| Compound | Symmetry | System | Theory | CBM effective mass [m₀] |
|---|---|---|---|---|
| GaAl₇P₂As₆ | Pm, No. 6 | biaxially strained by -1% in the (100) plane | GLLB-SC | 0.33 |
| CsSbF4 | C2 | on the lattice of CsAsF4 | SCAN | 1.20 |